Within r2SCAN meta-GGA, the (112) surface of Pd12GaBi3 (P4/mmm) is found to have a work function Φ of 4.36 eV.